Within PBEsol ΔSCF on HSE06 geometries, a Si atom (bonded to 1 H at 1.47 Å and 3 Si at 2.32 to 2.33 Å; bonded to the added H; 2.1 Å into the Si from the interface) at a Si vacancy with added 3 H (charge -1; 3.3 Å into the Si from the interface) in a stack of SiO₂ on (001) silicon (model 3) (remark: atoms' shifts narrowly missed their lab check; one small model of the interface; the frozen core made Si's shifts 12% too large in test molecules) is found to have a Si 2p binding energy shift with respect to the average in the interior of defect-free silicon of -0.51 eV, a ΔE_init(Si 2p) relative to the mean binding energy inside the defect-free Si of -0.83 eV and a Si 2p final-state shift, referenced to the mean peak position in the interior of the pristine Si of 0.32 eV.
A Si atom (bonded to 2 Si at 2.36 to 2.37 Å and 1 Ge at 2.56 Å; 2.0 Å from the defect's centre; 0.8 Å into the Si from the interface) at a Ge vacancy (charge 0; 0.7 Å into the Si0.5Ge0.5 from the interface) in a stack of commensurately grown Si₀.₅Ge₀.₅ on the (001) surface of silicon was studied in PBEsol ΔSCF on HSE06 geometries (remark: atoms' shifts narrowly missed their lab check; one small model of the interface; includes a wider rearrangement of the stack; atoms move off their sites; the frozen core made Si's shifts 12% too large in test molecules), where its defect-induced shift in the Si 2p binding energy of the same atom equals -0.12 eV, its initial-state contribution to the Si 2p core-level shift relative to the same atom without the defect equals 0.33 eV and its final-state contribution to the Si 2p core-level shift relative to the same atom without the defect equals -0.45 eV.
A Si atom (bonded to 4 O at 1.56 to 1.66 Å; 3.5 Å from the defect's centre; 0.9 Å into the amorphous SiO2 from the interface) at an O vacancy with 2 Al in place of Hf and Zr beside it (charge +2; 1.2 Å into the orthorhombic Hf0.5Zr0.5O2 from the interface) in a stack of orthorhombic Hf0.5Zr0.5O2(100) on amorphous SiO2 was studied in PBEsol ΔSCF on HSE06 geometries (remark: atoms' shifts narrowly missed their lab check; one small model of the interface; the alloy is an ordered stand-in; the frozen core made Si's shifts 12% too large in test molecules), where its Si 2p BE shift (reference: mean peak position inside the amorphous SiO₂, defect absent) equals 0.41 eV, its Si 2p binding energy shift due to initial-state effects, relative to the line averaged over the interior of the amorphous SiO₂ before the defect is introduced equals 0.82 eV and its final-state contribution to the Si 2p core-level shift relative to the mean line inside defect-free amorphous SiO₂ equals -0.41 eV.
Within PBEsol ΔSCF on HSE06 geometries, a Si atom (bonded to 1 O at 1.76 Å and 3 C at 1.81 Å; 0.0 Å from the defect's centre; 0.6 Å into the 4H-SiC from the interface) at a Si dangling bond (backed by three C) (charge +1; 0.6 Å into the 4H-SiC from the interface) in a stack of SiO2 on 4H-SiC(1-100) (remark: atoms' shifts narrowly missed their lab check; one small model of the interface; the frozen core made Si's shifts 12% too large in test molecules) is found to have a defect-induced shift in the Si 2p binding energy of the same atom of 1.81 eV, an initial-state contribution to the Si 2p core-level shift relative to the same atom without the defect of 1.90 eV and a final-state contribution to the Si 2p core-level shift relative to the same atom without the defect of -0.09 eV.
A Si atom (bonded to 3 Si at 2.33 to 2.34 Å and 1 Ge at 2.39 Å; 2.9 Å from the defect's centre; 7.8 Å into the Si0.75Ge0.25 from the interface) at interstitial H (charge +1; 8.1 Å into the Si0.75Ge0.25 from the interface) in a stack of SiO₂/Si₀.₇₅Ge₀.₂₅(001) strained to Si was studied in r²SCAN ΔSCF on HSE06 geometries (remark: atoms' shifts narrowly missed their lab check; one small model of the interface; the alloy is an ordered stand-in; the frozen core made Si's shifts 12% too large in test molecules), where its defect-induced shift in the Si 2p binding energy of the same atom equals 0.33 eV.
Within PBEsol ΔSCF on r²SCAN geometries, a Si atom (bonded to 3 O at 1.65 to 1.70 Å and 2 W at 2.61 to 3.08 Å; 1.1 Å from the defect's centre; 2.4 Å into the amorphous SiO2 from the electrode's outer plane) at an O vacancy (1.7 Å into the amorphous SiO2 from the electrode's outer plane) in a stack of W(110)/a-SiO₂/W(110) stack with 1.8 extra O atoms per nm² (remark: atoms' shifts narrowly missed their lab check; one small model of the interface; the stack has a lower, rebuilt form; without the defect, a final state screened by an electron from the metal, up to 1 eV under the poorly screened one; the frozen core made Si's shifts 12% too large in test molecules) is found to have a defect-induced shift in the Si 2p binding energy of the same atom of -1.13 eV, an initial-state contribution to the Si 2p core-level shift relative to the same atom without the defect of -0.26 eV and a final-state contribution to the Si 2p core-level shift relative to the same atom without the defect of -0.87 eV.
A Si atom (bonded to 1 P at 2.33 Å, 2 Si at 2.37 to 2.39 Å and 1 Ge at 2.41 Å; bonded to the added P; 4.5 Å into the Si0.75Ge0.25 from the Si0.75Ge0.25/SiO2 interface at the channel's upper face) at P on Si's site with added H (charge 0; 1.9 Å into the Si0.75Ge0.25 from the Si0.75Ge0.25/SiO2 interface at the channel's upper face) in a stack of HfO₂/SiO₂ on strained Si₀.₇₅Ge₀.₂₅(001) lattice-matched in plane to Si was studied in HSE06 ΔSCF (remark: atoms' shifts narrowly missed their lab check; one small model of the interface; the alloy is an ordered stand-in; the frozen core made Si's shifts 12% too large in test molecules), where its defect-induced shift in the Si 2p binding energy of the same atom equals 0.56 eV.
Within PBEsol ΔSCF on r²SCAN geometries, Y-site Si complexed with O-site F in cubic yttrium oxide (Ia3̄, No. 206) (charge -2, on the Y site with 6 O at 2.25 to 2.33 Å, atom: Si with 2 O at 1.77 to 1.79 Å, part of the defect) (remark: such values missed their lab check; the frozen core may make Si's shifts 10 to 20% too large) is found to have a Si 2p BE shift referenced to the silicon-on-yttrium defect with charge +1 of -3.51 eV.
A Si atom (bonded to 2 O at 1.61 to 1.76 Å and 2 Si at 2.33 to 2.35 Å; 2.4 Å from the defect's centre; 0.5 Å into the Si from the interface) at an O vacancy with added H (charge +3; 0.5 Å into the amorphous HfO2 from the interface) in a stack of HfO₂/Si(001) interface was studied in PBEsol ΔSCF on HSE06 geometries (remark: atoms' shifts narrowly missed their lab check; one small model of the interface; includes a wider rearrangement of the stack; atoms move off their sites; the passivant doesn't stay bonded at the defect; the frozen core made Si's shifts 12% too large in test molecules), where its Si 2p binding energy shift with respect to the average in the interior of defect-free silicon equals 1.82 eV, its ΔE_init(Si 2p) relative to the mean binding energy inside the defect-free Si equals 1.22 eV and its Si 2p final-state shift, referenced to the mean peak position in the interior of the pristine Si equals 0.60 eV.
A Si atom (bonded to 1 O at 1.65 Å and 3 Si at 2.33 to 2.37 Å; bonded to the added O; 1.9 Å into the Si from the Si/SiO2 interface at the channel's upper face) at interstitial O (charge 0; 0.8 Å into the Si from the Si/SiO2 interface at the channel's upper face) in a stack of HfO₂/SiO₂ on a (001)-oriented silicon substrate was studied in PBEsol ΔSCF on HSE06 geometries (remark: atoms' shifts narrowly missed their lab check; one small model of the interface; the frozen core made Si's shifts 12% too large in test molecules), where its Si 2p binding energy shift with respect to the average in the interior of defect-free silicon equals 0.60 eV, its ΔE_init(Si 2p) relative to the mean binding energy inside the defect-free Si equals 0.25 eV and its Si 2p final-state shift, referenced to the mean peak position in the interior of the pristine Si equals 0.35 eV.
A Si atom (bonded to 4 O at 1.57 to 1.78 Å; 1.9 Å from the defect's centre; 5.1 Å into the amorphous SiO2 from the interface) at an O vacancy (charge +2; 5.7 Å into the amorphous SiO2 from the interface) in a stack of atomistic model 2 of the all-amorphous SiO₂-on-InGaZnO₄ stack was studied in r²SCAN ΔSCF on HSE06 geometries (remark: atoms' shifts narrowly missed their lab check; one small model of the interface; atoms move off their sites; the frozen core made Si's shifts 12% too large in test molecules), where its Si 2p BE shift (reference: mean peak position inside the amorphous SiO₂, defect absent) equals 2.25 eV.
A Si atom (bonded to 3 O at 1.62 to 1.67 Å and 1 Si at 2.42 Å; 1.3 Å from the defect's centre; 1.1 Å into the amorphous SiO2 from the SiO2/Hf0.5Zr0.5O2 interface nearest the channel's lower face) at an O vacancy (charge 0; 2.3 Å into the amorphous SiO2 from the SiO2/Hf0.5Zr0.5O2 interface nearest the channel's lower face) in a stack of Hf₀.₅Zr₀.₅O₂/SiO₂ on a (001)-oriented silicon substrate was studied in HSE06 ΔSCF (remark: atoms' shifts narrowly missed their lab check; one small model of the interface; includes a wider rearrangement of the stack; the frozen core made Si's shifts 12% too large in test molecules), where its defect-induced shift in the Si 2p binding energy of the same atom equals -1.11 eV.
Within r²SCAN ΔSCF on HSE06 geometries, a Si atom (bonded to 4 Si at 2.35 to 2.37 Å; 2.9 Å from the defect's centre; 7.6 Å into the Si0.75Ge0.25 from the interface) at interstitial H (charge -1; 7.7 Å into the Si0.75Ge0.25 from the interface) in a stack of epitaxial Si on Si₀.₇₅Ge₀.₂₅(001) strained to the substrate lattice (remark: atoms' shifts narrowly missed their lab check; one small model of the interface; the frozen core made Si's shifts 12% too large in test molecules) is found to have a defect-induced shift in the Si 2p binding energy of the same atom of -0.28 eV.
Within r²SCAN ΔSCF, H at an interstitial site complexed with La-site Si in hexagonal lanthanum oxide (charge -2, atom: Si with 3 O at 1.71 to 1.81 Å and 1 La at 3.22 Å, part of the defect) (remark: such values missed their lab check; the frozen core may make Si's shifts 10 to 20% too large) is found to have a Si 2p BE shift referenced to the silicon-on-lanthanum defect with charge +1 of -1.78 eV, an initial-state component of the Si 2p XPS chemical shift, referenced to silicon substituting for lanthanum in the +1 charge state of -1.18 eV and a Si 2p XPS shift due to final-state effects (referenced to silicon substituting for lanthanum in the +1 charge state) of -0.60 eV.
Within PBEsol ΔSCF on HSE06 geometries, a Si atom (bonded to 3 N at 1.73 to 1.77 Å and 1 Si at 2.64 Å; 1.3 Å from the defect's centre; 3.3 Å into the amorphous Si3N4 from the interface at the N face (000-1) of Al0.25Ga0.75N) at an N vacancy (charge -1; 4.0 Å into the amorphous Si3N4 from the interface at the N face (000-1) of Al0.25Ga0.75N) in a stack of Si3N4 on the polar faces of Al0.25Ga0.75N (remark: atoms' shifts narrowly missed their lab check; one small model of the interface; a bond of the stack has broken; the frozen core made Si's shifts 12% too large in test molecules) is found to have a defect-induced shift in the Si 2p binding energy of the same atom of -0.55 eV, an initial-state contribution to the Si 2p core-level shift relative to the same atom without the defect of -0.06 eV and a final-state contribution to the Si 2p core-level shift relative to the same atom without the defect of -0.49 eV.
Within r²SCAN ΔSCF on HSE06 geometries, a Si atom (bonded to 2 O at 1.70 to 1.80 Å and 2 Si at 2.41 to 2.44 Å; 0.0 Å from the defect's centre; 0.1 Å into the Si from the interface) at a Si dangling bond (backed by two Si and one O) (charge +1; 0.1 Å into the Si from the interface) in a stack of Al2O3 on Si(001) (remark: atoms' shifts narrowly missed their lab check; one small model of the interface; the frozen core made Si's shifts 12% too large in test molecules) is found to have a Si 2p binding energy shift with respect to the average in the interior of defect-free silicon of 2.80 eV.